[r2SCAN+rVV10] bare TiN(100), reaction Mo(CO)6 → Mo(CO)5* + CO* at a full inhibitor layer of 1-hexyne (bound by BuCCH → C6H9* + ½ H2; 5.6 per nm²), less one molecule per cell,, 1.78 nm² cell (remark: not checked against measurements; from a constrained structure, not a true saddle): transition-state energy (relative to the separated reactants) = 0.80 eV, activation barrier (from the adsorbed state) = 1.43 eV, shift of the transition-state energy by the inhibitor (inhibited less uninhibited surface, each at its best site) = 1.89 eV
[rev-vdW-DF2//r2SCAN+rVV10] pristine W(110), reaction LaCp3 → C15H14La* + H* (by C-H scission; LaCp3 = tris(cyclopentadienyl)lanthanum) at a full inhibitor layer of aniline (bound by aniline → C6H6N* + ½ H2; 2.7 per nm²), less one molecule per cell,, 1.48 nm² cell (remark: not checked against measurements): transition-state energy (relative to the separated reactants) = -1.20 eV, activation barrier (from the adsorbed state) = 0.46 eV, shift of the transition-state energy by the inhibitor (inhibited less uninhibited surface, each at its best site) = 1.75 eV, reaction energy (from the separated reactants to the adsorbed products) = -2.15 eV
[optB88-vdW//r2SCAN+rVV10] amorphous SiO₂ surface with an OH density of 4.1 nm⁻², reaction O-[C3H9Si]* + Ir(MeCp)(chd) → O-Ir(chd)* + [C3H9Si]MeCp (Ir(MeCp)(chd) = (1,3-cyclohexadiene)(methylcyclopentadienyl)iridium) at a full inhibitor layer of (dimethylamino)trimethylsilane (bound by SiMe3(NMe2) + H* → SiC3H9* + C2H7N; 2.8 per nm²), less one molecule per cell,, 1.45 nm² cell (remark: not checked against measurements; from a constrained structure, not a true saddle; one patch of a glass that a learned potential made; the slab has a lower form): transition-state energy (relative to the separated reactants) = 2.48 eV, activation barrier (from the adsorbed state) = 3.41 eV
[ωB97M-V//r2SCAN+rVV10] amorphous HfO₂ surface with an OH density of 6.7 nm⁻², reaction O-H* + Hf(NMe2)4 → O-Hf(NMe2)3* + HNMe2 (Hf(NMe2)4 = tetrakis(dimethylamido)hafnium) at a full inhibitor layer of butyltrihydroxysilane (bound by Si(nBu)(OH)3 + OH* → SiC4H11O3* + H2O; 4.2 per nm²), 1.19 nm² cell (remark: not checked against measurements; from a constrained structure, not a true saddle; one patch of a glass that a learned potential made; other bonds change too; the reference layer relaxed to a lower form): transition-state energy (relative to the separated reactants) = 5.00 eV, activation barrier (from the adsorbed state) = 5.83 eV, shift of the transition-state energy by the inhibitor (inhibited less uninhibited surface, each at its best site) = 7.13 eV
[optB88-vdW//r2SCAN+rVV10] pristine Cu(111), reaction [C4H9S]* + TiBr4 → Br* + [C4H9S]TiBr3 at a full inhibitor layer of butanethiol (bound by BuSH → C4H9S* + ½ H2; 6.1 per nm²), 1.48 nm² cell (remark: not checked against measurements; an inhibitor lifts off the surface, over an unknown barrier; includes a rearrangement of the surface; the top may be a constrained point on the way into the layer): transition-state energy (relative to the separated reactants) = 2.52 eV
[r2SCAN+rVV10] pristine Ru(0001), reaction [C4H11O3Si]H* + Ru(EtCp)2 → [C4H11O3Si]Ru(EtCp)* + EtCpH (Ru(EtCp)2 = bis(ethylcyclopentadienyl)ruthenium) at a full inhibitor layer of butyltrihydroxysilane (bound by Si(nBu)(OH)3 → SiC4H11O3* + ½ H2; 5.1 per nm²), 1.57 nm² cell (remark: not checked against measurements; from a constrained structure, not a true saddle): transition-state energy (relative to the separated reactants) = 4.42 eV, activation barrier (from the adsorbed state) = 5.11 eV